Simulation summary

anatase (TiO₂), Cu_Ti, charge 0, spin 3/2, about C2v symmetry, nucleus: O with 2 Ti at 1.90 to 1.94 Å and 1 Cu at 1.99 Å, 1.99 Å from the atom with the most spin, mean of 2 alike; r2SCAN on HSE06 geometries (remark: a lower, rearranged state exists; in a test radical the isotropic part was over 25% off the all-electron value); ¹⁷O isotropic hyperfine coupling constant -21.7 MHz; b(¹⁷O) in A∥ = a + 2b -6.71 MHz
an isolated pair of neutral Al and Rh atoms, lowest electronic state found, spin-unrestricted; scalar-relativistic PBE0 (remark: unlike r2SCAN's); N↑ − N↓ at 0.45 Å separation 0.00; N↑ − N↓ at 1 Å separation 0.00
HfO₂ glass, one He atom, guest at the saddle point in one glass model's migration bottleneck, inside a ring with 3 Hf and 3 O members, centred 1.62 Å from the nearest atom before gas insertion, tightest contact He to O 1.94 Å; r2SCAN+rVV10 (remark: a learned potential made the glass); QTAIM charge of He -0.04 e; greatest distance moved by any atom of the glass 0.38 angstrom; strain energy E_strain of the host glass 0.57 eV
an isolated pair of neutral Be and Pt atoms, lowest electronic state found, spin-unrestricted; scalar-relativistic r2SCAN; N↑ − N↓ at 1 Å separation 0.00; N↑ − N↓ at 1.1 Å separation 0.00; N↑ − N↓ at 1.2 Å separation 0.00; N↑ − N↓ at 1.3 Å separation 0.00; N↑ − N↓ at 1.4 Å separation 0.00; N↑ − N↓ at 1.5 Å separation 0.00
TaC in Fm-3m, Ge_Ta, rich conditions defined by equilibrium with the elemental solids or by vacancy formation energies falling to zero, other intermetallic or compound phases disregarded; RPBE on r2SCAN geometries (remark: not checked against measurements); dissolution energy of Ge from bulk Ge (Ta-rich) 3.60 eV; dissolution energy of Ge from bulk Ge (C-rich) 3.18 eV
amorphous InGaZnO4 (cooled at 270 K/ps), Ga atom (bonded to 4 O at 1.80 to 1.91 Å) (the lower in coupling of 2 such), defect-free, quenched sample 7; r2SCAN with semicore states (remark: such values missed their lab check; a learned potential made the glass); nuclear quadrupole coupling constant C_Q of ⁷¹Ga 23.7 MHz
Hf₀.₅Zr₀.₅O₂:Sn (6.25 cat%) in the monoclinic P21/c phase, 0% biaxial strain relative to the polar phase's (001) plane, lowest-energy orientation for this phase, one Hf₁₅Zr₁₅Sn₂O₆₄ SQS cell; r2SCAN+rVV10; CN_eff(Sn) 6.6; mean bond distance of Sn to its bonded neighbours 2.117 angstrom; CN_eff(Hf) 6.7; mean bond distance of Hf to its bonded neighbours 2.128 angstrom; CN_eff(Zr) 6.7; mean bond distance of Zr to its bonded neighbours 2.140 angstrom
amorphous In-Ga oxide (In:Ga = 3:1), O atom (bonded to 4 In; 2.93 Å from the defect) at an O vacancy holding one H (charge +1; as H on metal; the missing O was bonded to 4 In; nearest metals In at 2.0 Å, In at 2.4 Å, In at 2.5 Å, In at 2.6 Å and In at 3.2 Å); LAK on r2SCAN geometries (remark: such values missed their lab check; a learned potential made the glass); nuclear quadrupole coupling constant C_Q of ¹⁷O 2.42 MHz